Computed values

ordered PbHf0.5Ti0.5O3 (space group P4/mmm, #123) was studied in QSGW, where its theoretical bandgap energy equals 3.22 eV.
Sr3SnTe4 (space group Pmm2, #25) (uniaxially strained by +2% along [001], zero transverse strain) was studied in HSE06 hybrid DFT, where its theoretical direct gap Eg,dir equals 1.338 eV, its total energy per atom referenced to zero strain equals 2.375 meV/atom and its uniaxial stress (tension positive) equals 1.058 GPa.
NiAgCu2In2 (space group P3m1, #156) was studied in PBEsol+DMFT, where its largest persistent d-electron local moment in the paramagnet equals 0.060 μB, its max. d-shell μ_inst equals 0.937 μB and its quasiparticle mass renormalisation equals 1.174.
TaW3Se8 (space group P-6m2, #187) ((0001) biaxial strain, ε∥ = +1.6%, ε⊥ = 0) was studied in DFT-LDA, where its density of states N(E) averaged over approximately EF ± 0.4 eV equals 0.206 states/eV per atom.
Within PET-OMat-S (machine-learned potential), Ta3NbRu3Co (space group Amm2, #38) (+4.5% [100]/[001] shear strain) is found to have a total energy per atom referenced to zero strain of 5.058 meV/atom and a τ_shear of 2.264 GPa.
Within HSE06 hybrid DFT, KAg2BiCl6 (space group R-3) is found to have a theoretical bandgap energy of 4.37 eV.
Within optB88-vdW, FeCu2Al4 (space group I4/mmm, #139) (remark: doubtful: it includes the strain energy of another functional's geometry) is found to have a ΔEf of -0.24 eV atom⁻¹.
Within vdW-DF-cx, Hf2TiW3C2 (space group P3m1) (+2.25% biaxial strain in the (0001) plane) is found to have a density of states N(E) averaged over approximately EF ± 0.2 eV of 0.990 states/eV per atom.
MgNbRuAl (space group F-43m) was studied in N12, where its average electron effective mass equals 0.33 mₑ.
Sr2LaMn2O7 (space group I4mm, #107) (without spin polarization) was studied in SOGGA11, where its density of states N(E) averaged over approximately EF ± 0.4 eV equals 0.827 states/eV per atom.
Within r2SCAN meta-GGA, higher manganese silicide Mn4Si7 (uniaxially strained by +1.6% along [001], zero transverse strain) is found to have a mean NN distance of 2.300 Å, a shortest Si nearest-neighbour distance of 2.272 Å and a longest Si bond length in the first coordination shell of 2.880 Å.
Within MS-B86bl, Sc2SnS4 (space group Cmcm, #63) (remark: doubtful: it includes the strain energy of another functional's geometry) is found to have a ΔEf of -1.45 eV atom⁻¹.